Relaxed structures from a DFT study of these cases:
- the reaction CuCl(CO)* + CO(g) → CuCl(CO)2* at a top Cu atom (originally bonded to 1 O) on bare Cu2O(111)
- the reaction CuCl(CO)2* + H* (on O) → Cu vacancy holding 1 H + CuCl(CO)2(g) at a top Cu atom (originally bonded to 1 O) on bare Cu2O(111)
- the reaction Cu* + HCl(g) + 2 CO(g) → Cu vacancy holding 1 H + CuCl(CO)2(g) at a top Cu atom (originally bonded to 1 O) on bare Cu2O(111)
- the vacancy left by removing a top Cu atom (originally bonded to 1 O) and putting 1 H in its place on bare Cu2O(111)
- the etch reaction 1/2 Cu2O(s) + HCl(g) + 2 CO(g) → CuCl(CO)2(g) + 0.5 H2O(g) of bulk Cu2O (Pn-3m)
- a top Cu atom (originally bonded to 1 O) carrying 1 Cl and 1 CO (the surface has 1 H on its O atoms) on bare Cu2O(111)
- a top Cu atom (originally bonded to 1 O) carrying 1 Cl and 2 CO (the surface has 1 H on its O atoms) on bare Cu2O(111)

They can include metastable forms and reference structures, such as a clean host or a free molecule. Learned potentials proposed many of the starting structures, and made any amorphous part.

A slab (C2ClCu64HO34), relaxed in r2SCAN+rVV10 with the first 48 atoms held:
102
Lattice="11.9648 0 0 -5.9824 10.3618 0 0 0 27.5" pbc="T T F"
O 3.5 1.739 6
O 9.482 1.739 6
O 0.509 6.92 6
O 6.491 6.92 6
Cu -1.04 2.603 6.627
Cu 4.942 2.603 6.627
Cu -4.031 7.784 6.627
Cu 1.951 7.784 6.627
Cu 3.378 0.077 6.687
Cu 9.361 0.077 6.687
Cu 2.124 2.662 6.716
Cu 8.107 2.662 6.716
Cu 0.387 5.258 6.687
Cu 6.369 5.258 6.687
Cu -0.867 7.843 6.716
Cu 5.116 7.843 6.716
O 0.505 3.472 7.111
O 6.487 3.472 7.111
O -2.486 8.653 7.111
O 3.496 8.653 7.111
Cu -2.011 4.684 7.224
Cu 3.971 4.684 7.224
Cu -5.002 9.865 7.224
Cu 0.98 9.865 7.224
O -0.15 0.395 8.472
O 5.833 0.395 8.472
O -3.141 5.576 8.472
O 2.841 5.576 8.472
Cu 0.05 3.676 8.914
Cu 6.032 3.676 8.914
Cu -2.941 8.857 8.914
Cu 3.041 8.857 8.914
Cu 1.334 1.229 9.211
Cu 4.325 1.218 9.158
Cu 7.316 1.229 9.211
Cu 10.307 1.218 9.158
Cu -1.658 6.41 9.211
Cu 1.334 6.399 9.158
Cu 4.325 6.41 9.211
Cu 7.316 6.399 9.158
Cu 2.772 3.872 9.252
Cu 8.754 3.872 9.252
Cu -0.219 9.053 9.252
Cu 5.763 9.053 9.252
O 2.842 2.11 9.836
O 8.824 2.11 9.836
O -0.149 7.291 9.836
O 5.833 7.291 9.836
O 5.684 3.845 10.739
O -3.395 9.065 10.721
O -0.125 3.667 10.759
O 2.878 9.046 10.761
Cu -3.188 7.281 11.223
Cu 5.72 2.091 11.382
Cu -1.588 4.592 11.44
Cu 4.195 4.748 11.433
Cu 7.247 4.657 11.351
Cu 2.778 7.301 11.439
Cu -1.831 9.832 11.373
Cu 1.319 9.849 11.368
Cu -4.971 10.027 11.396
Cu 4.463 10.019 11.438
Cu -0.185 1.852 11.494
Cu 1.303 4.665 11.459
Cu 2.74 1.874 11.639
Cu 8.976 2.05 11.648
Cu -0.351 7.15 11.635
Cu 5.762 7.568 11.655
O 5.722 0.304 11.932
O -3.147 5.5 11.875
O 2.735 5.598 12.113
Cu -0.233 0.409 13.347
Cu 8.108 6.365 13.405
O 2.923 1.831 13.458
O 8.86 2.133 13.476
O -0.531 7.104 13.453
O 5.581 7.41 13.482
Cu 8.713 0.317 13.63
Cu 4.434 2.854 13.62
Cu 7.265 3.015 13.632
Cu 5.733 5.599 13.632
Cu 1.304 2.674 13.69
Cu -1.427 2.831 13.715
Cu -0.26 5.302 13.68
Cu 0.971 8.122 13.685
Cu 4.003 8.288 13.715
Cu 5.813 0.389 13.787
Cu 2.834 0.08 13.957
Cu -2.048 7.97 14.002
O 5.795 3.896 14.159
Cu 7.053 8.26 14.246
O 2.438 9 14.294
O 0 3.676 14.393
O -3.322 8.89 14.856
O 5.853 9.788 14.966
H -5.635 10.253 15.664
Cl 6.034 0.382 15.906
Cu 2.131 9.593 16.199
C 9.322 0.555 16.649
O 10.014 1.403 16.936
C 1.725 8.11 17.211
O 1.466 7.194 17.822

A slab (C2ClCu64HO34, net moment 2 μB), relaxed in r2SCAN+rVV10 with the first 48 atoms held:
102
Lattice="11.9648 0 0 -5.9824 10.3618 0 0 0 27.5" pbc="T T F"
O 3.5 1.739 6
O 9.482 1.739 6
O 0.509 6.92 6
O 6.491 6.92 6
Cu -1.04 2.603 6.627
Cu 4.942 2.603 6.627
Cu -4.031 7.784 6.627
Cu 1.951 7.784 6.627
Cu 3.378 0.077 6.687
Cu 9.361 0.077 6.687
Cu 2.124 2.662 6.716
Cu 8.107 2.662 6.716
Cu 0.387 5.258 6.687
Cu 6.369 5.258 6.687
Cu -0.867 7.843 6.716
Cu 5.116 7.843 6.716
O 0.505 3.472 7.111
O 6.487 3.472 7.111
O -2.486 8.653 7.111
O 3.496 8.653 7.111
Cu -2.011 4.684 7.224
Cu 3.971 4.684 7.224
Cu -5.002 9.865 7.224
Cu 0.98 9.865 7.224
O -0.15 0.395 8.472
O 5.833 0.395 8.472
O -3.141 5.576 8.472
O 2.841 5.576 8.472
Cu 0.05 3.676 8.914
Cu 6.032 3.676 8.914
Cu -2.941 8.857 8.914
Cu 3.041 8.857 8.914
Cu 1.334 1.229 9.211
Cu 4.325 1.218 9.158
Cu 7.316 1.229 9.211
Cu 10.307 1.218 9.158
Cu -1.658 6.41 9.211
Cu 1.334 6.399 9.158
Cu 4.325 6.41 9.211
Cu 7.316 6.399 9.158
Cu 2.772 3.872 9.252
Cu 8.754 3.872 9.252
Cu -0.219 9.053 9.252
Cu 5.763 9.053 9.252
O 2.842 2.11 9.836
O 8.824 2.11 9.836
O -0.149 7.291 9.836
O 5.833 7.291 9.836
O 5.688 3.851 10.742
O -3.395 9.066 10.724
O -0.125 3.664 10.76
O 2.882 9.042 10.762
Cu -3.192 7.283 11.222
Cu 5.725 2.096 11.383
Cu -1.588 4.592 11.443
Cu 4.197 4.746 11.442
Cu 7.254 4.656 11.356
Cu 2.777 7.295 11.434
Cu -1.829 9.838 11.367
Cu 1.324 9.85 11.365
Cu -4.976 10.03 11.391
Cu 4.463 10.024 11.438
Cu -0.191 1.844 11.49
Cu 1.3 4.663 11.466
Cu 2.756 1.892 11.641
Cu 8.962 2.059 11.65
Cu -0.342 7.138 11.634
Cu 5.764 7.547 11.658
O 5.726 0.307 11.928
O -3.143 5.506 11.884
O 2.734 5.595 12.121
Cu -0.234 0.406 13.347
Cu 8.103 6.373 13.412
O 2.942 1.841 13.461
O 8.854 2.133 13.478
O -0.529 7.093 13.453
O 5.586 7.418 13.489
Cu 8.719 0.314 13.626
Cu 4.452 2.868 13.628
Cu 7.265 3.025 13.639
Cu 5.74 5.608 13.65
Cu 1.317 2.674 13.688
Cu -1.43 2.827 13.712
Cu -0.252 5.29 13.672
Cu 0.967 8.121 13.685
Cu 3.988 8.271 13.703
Cu 5.808 0.385 13.783
Cu 2.866 0.087 13.952
Cu -2.045 7.961 14
O 5.805 3.91 14.192
Cu 7.051 8.279 14.255
O 2.435 8.998 14.295
O 0.003 3.664 14.39
O -3.31 8.894 14.847
O 5.895 9.792 14.973
H -5.571 10.263 15.652
Cl 6.021 0.369 15.903
Cu 2.135 9.605 16.195
C 9.318 0.583 16.62
O 10.009 1.438 16.888
C 1.722 8.134 17.222
O 1.45 7.227 17.842

A slab (C2ClCu64HO34), relaxed in r2SCAN+rVV10 with the first 48 atoms held:
102
Lattice="11.9648 0 0 -5.9824 10.3618 0 0 0 27.5" pbc="T T F"
O 3.5 1.739 6
O 9.482 1.739 6
O 0.509 6.92 6
O 6.491 6.92 6
Cu -1.04 2.603 6.627
Cu 4.942 2.603 6.627
Cu -4.031 7.784 6.627
Cu 1.951 7.784 6.627
Cu 3.378 0.077 6.687
Cu 9.361 0.077 6.687
Cu 2.124 2.662 6.716
Cu 8.107 2.662 6.716
Cu 0.387 5.258 6.687
Cu 6.369 5.258 6.687
Cu -0.867 7.843 6.716
Cu 5.116 7.843 6.716
O 0.505 3.472 7.111
O 6.487 3.472 7.111
O -2.486 8.653 7.111
O 3.496 8.653 7.111
Cu -2.011 4.684 7.224
Cu 3.971 4.684 7.224
Cu -5.002 9.865 7.224
Cu 0.98 9.865 7.224
O -0.15 0.395 8.472
O 5.833 0.395 8.472
O -3.141 5.576 8.472
O 2.841 5.576 8.472
Cu 0.05 3.676 8.914
Cu 6.032 3.676 8.914
Cu -2.941 8.857 8.914
Cu 3.041 8.857 8.914
Cu 1.334 1.229 9.211
Cu 4.325 1.218 9.158
Cu 7.316 1.229 9.211
Cu 10.307 1.218 9.158
Cu -1.658 6.41 9.211
Cu 1.334 6.399 9.158
Cu 4.325 6.41 9.211
Cu 7.316 6.399 9.158
Cu 2.772 3.872 9.252
Cu 8.754 3.872 9.252
Cu -0.219 9.053 9.252
Cu 5.763 9.053 9.252
O 2.842 2.11 9.836
O 8.824 2.11 9.836
O -0.149 7.291 9.836
O 5.833 7.291 9.836
O 5.685 3.849 10.738
O -3.398 9.067 10.721
O -0.123 3.667 10.759
O 2.878 9.044 10.761
Cu -3.189 7.284 11.226
Cu 5.72 2.093 11.379
Cu -1.585 4.592 11.442
Cu 4.194 4.749 11.433
Cu 7.25 4.66 11.35
Cu 2.779 7.3 11.442
Cu -1.833 9.833 11.373
Cu 1.321 9.848 11.368
Cu -4.974 10.032 11.396
Cu 4.459 10.023 11.437
Cu -0.193 1.853 11.493
Cu 1.303 4.663 11.462
Cu 2.739 1.874 11.639
Cu 8.967 2.055 11.648
Cu -0.338 7.142 11.636
Cu 5.775 7.575 11.654
O 5.723 0.305 11.926
O -3.143 5.501 11.874
O 2.734 5.597 12.117
Cu 11.718 0.414 13.351
Cu 8.134 6.362 13.415
O 2.922 1.831 13.459
O 8.84 2.145 13.474
O -0.498 7.095 13.457
O 5.615 7.436 13.482
Cu 8.722 0.329 13.643
Cu 4.426 2.868 13.612
Cu 7.247 3.031 13.626
Cu 5.742 5.623 13.628
Cu 1.295 2.662 13.686
Cu -1.443 2.825 13.723
Cu -0.251 5.288 13.682
Cu 1.002 8.121 13.666
Cu 4.035 8.312 13.715
Cu 5.829 0.429 13.778
Cu 2.87 0.081 13.969
Cu -2.013 7.965 14.007
O 5.779 3.919 14.152
Cu 7.093 8.268 14.253
O 2.461 9.007 14.288
O -0.009 3.659 14.398
O -3.279 8.89 14.868
O 5.884 9.789 14.963
H -5.632 10.267 15.67
Cl 6.091 0.479 15.892
Cu 2 9.397 16.206
C 9.306 0.075 16.958
C 1.204 7.907 16.951
O 10.092 0.736 17.431
O 0.657 7.022 17.395

A slab (C2ClCu64HO34, net moment 2 μB), relaxed in r2SCAN+rVV10 with the first 48 atoms held:
102
Lattice="11.9648 0 0 -5.9824 10.3618 0 0 0 27.5" pbc="T T F"
O 3.5 1.739 6
O 9.482 1.739 6
O 0.509 6.92 6
O 6.491 6.92 6
Cu -1.04 2.603 6.627
Cu 4.942 2.603 6.627
Cu -4.031 7.784 6.627
Cu 1.951 7.784 6.627
Cu 3.378 0.077 6.687
Cu 9.361 0.077 6.687
Cu 2.124 2.662 6.716
Cu 8.107 2.662 6.716
Cu 0.387 5.258 6.687
Cu 6.369 5.258 6.687
Cu -0.867 7.843 6.716
Cu 5.116 7.843 6.716
O 0.505 3.472 7.111
O 6.487 3.472 7.111
O -2.486 8.653 7.111
O 3.496 8.653 7.111
Cu -2.011 4.684 7.224
Cu 3.971 4.684 7.224
Cu -5.002 9.865 7.224
Cu 0.98 9.865 7.224
O -0.15 0.395 8.472
O 5.833 0.395 8.472
O -3.141 5.576 8.472
O 2.841 5.576 8.472
Cu 0.05 3.676 8.914
Cu 6.032 3.676 8.914
Cu -2.941 8.857 8.914
Cu 3.041 8.857 8.914
Cu 1.334 1.229 9.211
Cu 4.325 1.218 9.158
Cu 7.316 1.229 9.211
Cu 10.307 1.218 9.158
Cu -1.658 6.41 9.211
Cu 1.334 6.399 9.158
Cu 4.325 6.41 9.211
Cu 7.316 6.399 9.158
Cu 2.772 3.872 9.252
Cu 8.754 3.872 9.252
Cu -0.219 9.053 9.252
Cu 5.763 9.053 9.252
O 2.842 2.11 9.836
O 8.824 2.11 9.836
O -0.149 7.291 9.836
O 5.833 7.291 9.836
O 5.691 3.852 10.742
O -3.395 9.067 10.726
O -0.121 3.663 10.761
O 2.883 9.042 10.762
Cu -3.194 7.283 11.225
Cu 5.725 2.095 11.382
Cu -1.584 4.591 11.442
Cu 4.201 4.747 11.442
Cu 7.257 4.657 11.357
Cu 2.782 7.295 11.436
Cu -1.828 9.839 11.366
Cu 1.325 9.85 11.362
Cu -4.977 10.033 11.387
Cu 4.463 10.026 11.435
Cu -0.192 1.844 11.492
Cu 1.305 4.662 11.465
Cu 2.76 1.886 11.641
Cu 8.963 2.067 11.649
Cu -0.332 7.128 11.635
Cu 5.781 7.551 11.657
O 5.728 0.306 11.926
O -3.138 5.506 11.882
O 2.738 5.595 12.122
Cu 11.724 0.403 13.348
Cu 8.131 6.366 13.424
O 2.951 1.831 13.46
O 8.851 2.145 13.477
O -0.5 7.08 13.457
O 5.626 7.429 13.491
Cu 8.736 0.329 13.634
Cu 4.452 2.87 13.628
Cu 7.261 3.035 13.642
Cu 1.322 2.659 13.69
Cu -1.43 2.819 13.728
Cu -0.239 5.275 13.676
Cu 5.758 5.618 13.653
Cu 0.997 8.117 13.655
Cu 4.025 8.281 13.691
Cu 5.829 0.404 13.779
Cu 2.906 0.081 13.97
Cu -2.011 7.95 14.012
O 5.799 3.919 14.193
Cu 7.094 8.28 14.266
O 2.463 9.002 14.266
O 0.011 3.648 14.397
O -3.267 8.889 14.868
O 5.933 9.786 14.967
H -5.553 10.271 15.65
Cl 6.079 0.419 15.895
Cu 2.034 9.396 16.193
C 9.318 0.132 16.9
C 1.308 7.875 16.944
O 10.092 0.827 17.344
O 0.808 6.955 17.373

A slab (C2ClCu64HO34), relaxed in r2SCAN+rVV10 with the first 48 atoms held:
102
Lattice="11.9648 0 0 -5.9824 10.3618 0 0 0 27.5" pbc="T T F"
O 3.5 1.739 6
O 9.482 1.739 6
O 0.509 6.92 6
O 6.491 6.92 6
Cu -1.04 2.603 6.627
Cu 4.942 2.603 6.627
Cu -4.031 7.784 6.627
Cu 1.951 7.784 6.627
Cu 3.378 0.077 6.687
Cu 9.361 0.077 6.687
Cu 2.124 2.662 6.716
Cu 8.107 2.662 6.716
Cu 0.387 5.258 6.687
Cu 6.369 5.258 6.687
Cu -0.867 7.843 6.716
Cu 5.116 7.843 6.716
O 0.505 3.472 7.111
O 6.487 3.472 7.111
O -2.486 8.653 7.111
O 3.496 8.653 7.111
Cu -2.011 4.684 7.224
Cu 3.971 4.684 7.224
Cu -5.002 9.865 7.224
Cu 0.98 9.865 7.224
O -0.15 0.395 8.472
O 5.833 0.395 8.472
O -3.141 5.576 8.472
O 2.841 5.576 8.472
Cu 0.05 3.676 8.914
Cu 6.032 3.676 8.914
Cu -2.941 8.857 8.914
Cu 3.041 8.857 8.914
Cu 1.334 1.229 9.211
Cu 4.325 1.218 9.158
Cu 7.316 1.229 9.211
Cu 10.307 1.218 9.158
Cu -1.658 6.41 9.211
Cu 1.334 6.399 9.158
Cu 4.325 6.41 9.211
Cu 7.316 6.399 9.158
Cu 2.772 3.872 9.252
Cu 8.754 3.872 9.252
Cu -0.219 9.053 9.252
Cu 5.763 9.053 9.252
O 2.842 2.11 9.836
O 8.824 2.11 9.836
O -0.149 7.291 9.836
O 5.833 7.291 9.836
O -0.188 3.691 10.75
O 5.628 3.812 10.734
O -3.406 9.071 10.711
O 2.87 9.076 10.766
Cu -3.2 7.282 11.21
Cu 7.187 4.632 11.319
Cu -0.198 1.863 11.446
Cu 5.682 2.068 11.397
Cu -1.667 4.601 11.42
Cu 1.242 4.686 11.434
Cu 4.137 4.739 11.415
Cu 2.746 7.328 11.431
Cu -1.847 9.839 11.38
Cu 1.309 9.867 11.384
Cu -4.967 10.04 11.417
Cu 4.493 10.045 11.351
Cu 2.689 1.912 11.641
Cu 8.887 1.985 11.647
Cu -0.45 7.185 11.633
Cu 5.589 7.47 11.657
O 8.732 5.495 11.87
O 5.704 0.293 11.979
O 2.676 5.615 12.076
Cu -0.255 0.464 13.307
Cu 7.79 6.383 13.26
O -0.76 7.137 13.437
O 5.148 7.366 13.447
O 2.773 1.877 13.466
O 8.758 2.061 13.465
Cu 4.303 2.874 13.626
Cu 5.479 5.579 13.631
Cu 1.175 2.742 13.709
Cu -1.548 2.8 13.741
Cu 7.17 2.95 13.71
Cu -0.445 5.344 13.685
Cu 2.484 0.098 13.806
Cu 5.6 0.439 13.843
Cu 0.693 8.167 13.838
Cu 3.607 8.26 13.842
Cu 8.369 0.333 13.906
Cu -2.334 7.975 13.861
Cu 6.663 8.222 14.108
O 5.692 3.886 14.16
O -0.156 3.721 14.39
O 2.113 9.023 14.491
O -3.688 8.864 14.623
O 5.434 9.731 14.825
H 5.719 10.1 15.668
Cl 5.155 0.552 15.94
Cu 7.255 1.41 16.018
C 7.414 3.242 16.239
O 7.609 4.325 16.522
C 8.488 0.219 16.711
O 3.273 9.907 17.198

A slab (C2ClCu64HO34, net moment 2 μB), relaxed in r2SCAN+rVV10 with the first 48 atoms held:
102
Lattice="11.9648 0 0 -5.9824 10.3618 0 0 0 27.5" pbc="T T F"
O 3.5 1.739 6
O 9.482 1.739 6
O 0.509 6.92 6
O 6.491 6.92 6
Cu -1.04 2.603 6.627
Cu 4.942 2.603 6.627
Cu -4.031 7.784 6.627
Cu 1.951 7.784 6.627
Cu 3.378 0.077 6.687
Cu 9.361 0.077 6.687
Cu 2.124 2.662 6.716
Cu 8.107 2.662 6.716
Cu 0.387 5.258 6.687
Cu 6.369 5.258 6.687
Cu -0.867 7.843 6.716
Cu 5.116 7.843 6.716
O 0.505 3.472 7.111
O 6.487 3.472 7.111
O -2.486 8.653 7.111
O 3.496 8.653 7.111
Cu -2.011 4.684 7.224
Cu 3.971 4.684 7.224
Cu -5.002 9.865 7.224
Cu 0.98 9.865 7.224
O -0.15 0.395 8.472
O 5.833 0.395 8.472
O -3.141 5.576 8.472
O 2.841 5.576 8.472
Cu 0.05 3.676 8.914
Cu 6.032 3.676 8.914
Cu -2.941 8.857 8.914
Cu 3.041 8.857 8.914
Cu 1.334 1.229 9.211
Cu 4.325 1.218 9.158
Cu 7.316 1.229 9.211
Cu 10.307 1.218 9.158
Cu -1.658 6.41 9.211
Cu 1.334 6.399 9.158
Cu 4.325 6.41 9.211
Cu 7.316 6.399 9.158
Cu 2.772 3.872 9.252
Cu 8.754 3.872 9.252
Cu -0.219 9.053 9.252
Cu 5.763 9.053 9.252
O 2.842 2.11 9.836
O 8.824 2.11 9.836
O -0.149 7.291 9.836
O 5.833 7.291 9.836
O -0.191 3.698 10.75
O 5.626 3.811 10.734
O -3.411 9.068 10.712
O 2.868 9.075 10.769
Cu -3.203 7.278 11.206
Cu 7.183 4.635 11.319
Cu 4.49 10.056 11.338
Cu -0.199 1.869 11.441
Cu 5.68 2.066 11.394
Cu -1.677 4.604 11.413
Cu 1.245 4.691 11.427
Cu 4.136 4.741 11.416
Cu 2.751 7.328 11.431
Cu -1.851 9.842 11.371
Cu 1.307 9.872 11.381
Cu -4.97 10.047 11.411
Cu 2.681 1.912 11.641
Cu 8.874 1.983 11.647
Cu -0.461 7.183 11.631
Cu 5.56 7.436 11.654
O 8.723 5.496 11.882
O 5.7 0.292 11.978
O 2.679 5.618 12.081
Cu -0.269 0.471 13.302
Cu 7.762 6.397 13.252
O -0.789 7.132 13.434
O 5.111 7.357 13.446
O 2.763 1.873 13.468
O 8.741 2.058 13.466
Cu 4.291 2.876 13.625
Cu 5.456 5.572 13.623
Cu 1.161 2.733 13.715
Cu -1.563 2.797 13.742
Cu 7.157 2.951 13.718
Cu -0.461 5.342 13.695
Cu 2.462 0.092 13.795
Cu 5.581 0.44 13.841
Cu 3.554 8.236 13.829
Cu 8.342 0.333 13.908
Cu -2.358 7.969 13.867
Cu 0.656 8.166 13.855
Cu 6.62 8.229 14.102
O 5.679 3.888 14.171
O -0.17 3.715 14.391
O 2.082 9.023 14.497
O -3.724 8.856 14.611
O 5.396 9.712 14.806
H 5.67 10.078 15.656
Cl 5.129 0.55 15.937
Cu 7.225 1.422 16.018
C 7.372 3.251 16.261
O 7.553 4.334 16.551
C 8.476 0.237 16.692
O 3.277 9.938 17.173

A slab (C2ClCu64HO34), relaxed in r2SCAN+rVV10 with the first 48 atoms held:
102
Lattice="11.9648 0 0 -5.9824 10.3618 0 0 0 27.5" pbc="T T F"
O 3.5 1.739 6
O 9.482 1.739 6
O 0.509 6.92 6
O 6.491 6.92 6
Cu -1.04 2.603 6.627
Cu 4.942 2.603 6.627
Cu -4.031 7.784 6.627
Cu 1.951 7.784 6.627
Cu 3.378 0.077 6.687
Cu 9.361 0.077 6.687
Cu 2.124 2.662 6.716
Cu 8.107 2.662 6.716
Cu 0.387 5.258 6.687
Cu 6.369 5.258 6.687
Cu -0.867 7.843 6.716
Cu 5.116 7.843 6.716
O 0.505 3.472 7.111
O 6.487 3.472 7.111
O -2.486 8.653 7.111
O 3.496 8.653 7.111
Cu -2.011 4.684 7.224
Cu 3.971 4.684 7.224
Cu -5.002 9.865 7.224
Cu 0.98 9.865 7.224
O -0.15 0.395 8.472
O 5.833 0.395 8.472
O -3.141 5.576 8.472
O 2.841 5.576 8.472
Cu 0.05 3.676 8.914
Cu 6.032 3.676 8.914
Cu -2.941 8.857 8.914
Cu 3.041 8.857 8.914
Cu 1.334 1.229 9.211
Cu 4.325 1.218 9.158
Cu 7.316 1.229 9.211
Cu 10.307 1.218 9.158
Cu -1.658 6.41 9.211
Cu 1.334 6.399 9.158
Cu 4.325 6.41 9.211
Cu 7.316 6.399 9.158
Cu 2.772 3.872 9.252
Cu 8.754 3.872 9.252
Cu -0.219 9.053 9.252
Cu 5.763 9.053 9.252
O 2.842 2.11 9.836
O 8.824 2.11 9.836
O -0.149 7.291 9.836
O 5.833 7.291 9.836
O -0.193 3.696 10.748
O 5.623 3.808 10.733
O -3.413 9.07 10.709
O 2.861 9.078 10.767
Cu -3.203 7.283 11.211
Cu 7.18 4.633 11.316
Cu 4.485 10.049 11.34
Cu -0.199 1.869 11.44
Cu 5.67 2.063 11.395
Cu -1.677 4.601 11.412
Cu 1.245 4.686 11.421
Cu 4.132 4.737 11.412
Cu 2.741 7.332 11.439
Cu -1.855 9.838 11.38
Cu 1.299 9.867 11.389
Cu -4.973 10.041 11.42
Cu 2.669 1.903 11.64
Cu 8.874 1.979 11.647
Cu -0.463 7.2 11.632
Cu 5.568 7.465 11.652
O 8.724 5.494 11.869
O 5.694 0.291 11.985
O 2.674 5.615 12.073
Cu -0.274 0.474 13.302
Cu 7.771 6.377 13.253
O -0.783 7.15 13.434
O 5.115 7.36 13.438
O 2.741 1.873 13.467
O 8.732 2.059 13.465
Cu 4.271 2.871 13.62
Cu 5.455 5.575 13.624
Cu 1.144 2.742 13.705
Cu -1.576 2.806 13.737
Cu 7.145 2.949 13.712
Cu -0.471 5.359 13.689
Cu 2.445 0.095 13.81
Cu 5.574 0.435 13.848
Cu 8.333 0.338 13.924
Cu -2.357 7.984 13.865
Cu 0.673 8.17 13.852
Cu 3.59 8.273 13.863
Cu 6.634 8.213 14.094
O 5.663 3.881 14.154
O -0.184 3.73 14.379
O 2.089 9.027 14.511
O -3.724 8.858 14.624
O 5.358 9.721 14.793
H 5.59 10.077 15.658
Cl 5.119 0.56 15.943
Cu 7.201 1.462 16.016
C 7.327 3.292 16.268
O 7.503 4.378 16.55
C 8.467 0.293 16.687
O 3.272 10.001 17.175

A slab (C2ClCu64HO34, net moment 2 μB), relaxed in r2SCAN+rVV10 with the first 48 atoms held:
102
Lattice="11.9648 0 0 -5.9824 10.3618 0 0 0 27.5" pbc="T T F"
O 3.5 1.739 6
O 9.482 1.739 6
O 0.509 6.92 6
O 6.491 6.92 6
Cu -1.04 2.603 6.627
Cu 4.942 2.603 6.627
Cu -4.031 7.784 6.627
Cu 1.951 7.784 6.627
Cu 3.378 0.077 6.687
Cu 9.361 0.077 6.687
Cu 2.124 2.662 6.716
Cu 8.107 2.662 6.716
Cu 0.387 5.258 6.687
Cu 6.369 5.258 6.687
Cu -0.867 7.843 6.716
Cu 5.116 7.843 6.716
O 0.505 3.472 7.111
O 6.487 3.472 7.111
O -2.486 8.653 7.111
O 3.496 8.653 7.111
Cu -2.011 4.684 7.224
Cu 3.971 4.684 7.224
Cu -5.002 9.865 7.224
Cu 0.98 9.865 7.224
O -0.15 0.395 8.472
O 5.833 0.395 8.472
O -3.141 5.576 8.472
O 2.841 5.576 8.472
Cu 0.05 3.676 8.914
Cu 6.032 3.676 8.914
Cu -2.941 8.857 8.914
Cu 3.041 8.857 8.914
Cu 1.334 1.229 9.211
Cu 4.325 1.218 9.158
Cu 7.316 1.229 9.211
Cu 10.307 1.218 9.158
Cu -1.658 6.41 9.211
Cu 1.334 6.399 9.158
Cu 4.325 6.41 9.211
Cu 7.316 6.399 9.158
Cu 2.772 3.872 9.252
Cu 8.754 3.872 9.252
Cu -0.219 9.053 9.252
Cu 5.763 9.053 9.252
O 2.842 2.11 9.836
O 8.824 2.11 9.836
O -0.149 7.291 9.836
O 5.833 7.291 9.836
O -0.188 3.701 10.75
O 5.622 3.811 10.733
O -3.415 9.067 10.711
O 2.863 9.075 10.771
Cu -3.206 7.277 11.208
Cu 7.181 4.633 11.317
Cu 4.486 10.057 11.329
Cu -0.197 1.873 11.44
Cu 5.674 2.066 11.391
Cu -1.678 4.604 11.409
Cu 1.248 4.692 11.432
Cu 4.131 4.739 11.416
Cu -1.856 9.843 11.369
Cu 1.3 9.872 11.382
Cu -4.974 10.043 11.414
Cu 2.751 7.334 11.454
Cu 2.664 1.908 11.64
Cu 8.871 1.985 11.647
Cu -0.459 7.192 11.633
Cu 5.558 7.443 11.65
O 8.722 5.493 11.88
O 5.693 0.293 11.98
O 2.679 5.62 12.089
Cu 11.683 0.474 13.3
Cu 7.762 6.385 13.253
O -0.785 7.144 13.436
O 5.103 7.348 13.436
O 2.738 1.866 13.468
O 8.728 2.07 13.465
Cu 4.266 2.87 13.617
Cu 5.444 5.564 13.617
Cu 1.139 2.73 13.712
Cu -1.574 2.805 13.739
Cu 7.141 2.958 13.716
Cu -0.463 5.353 13.695
Cu 2.431 0.086 13.795
Cu 5.562 0.435 13.842
Cu 3.571 8.267 13.848
Cu 8.321 0.35 13.917
Cu -2.359 7.976 13.87
Cu 0.664 8.174 13.859
Cu 6.615 8.215 14.09
O 5.654 3.879 14.168
O -0.182 3.723 14.391
O 2.083 9.038 14.507
O -3.738 8.849 14.611
O 5.31 9.681 14.764
H 5.48 10.033 15.646
Cl 5.101 0.548 15.936
Cu 7.183 1.45 16.019
C 7.306 3.279 16.276
O 7.476 4.364 16.568
C 8.455 0.288 16.686
O 3.275 10.009 17.165
